Simulation summary

At the HSE06 hybrid DFT level, the nitrogen–silicon complex (N$_{\mathrm{i}}$–Si$_{\mathrm{Hf}}$) in monoclinic HfO$_{2}$ (remark: N_i can rearrange into a lower defect) shows a binding energy of the complex (Fermi level at the host's own trapped hole's level, positive if bound) of 2.68 eV, a binding energy of the complex (E$_{F}$ = E$_{v}$ + E$_{g}$/2, positive if bound) of 1.45 eV and a binding energy of the complex (neutral pair from neutral constituents, positive if bound) of 1.37 eV. At the HSE06 hybrid DFT level, the vacancy–magnesium complex (V$_{\mathrm{Ga}}$–Mg$_{\mathrm{Ga}}$) in wurtzite GaN (space group P6$_{3}$mc) (remark: the host may rearrange around Mg_Ga–v_Ga(+1); Mg_Ga–v_Ga can rearrange into a lower defect) shows a binding energy of the complex (Mg$_{\mathrm{Ga}}^{×}$ + V$_{\mathrm{Ga}}^{•}$ → (Mg$_{\mathrm{Ga}}$–V$_{\mathrm{Ga}}$)$^{•}$, positive if bound) of 1.46 eV.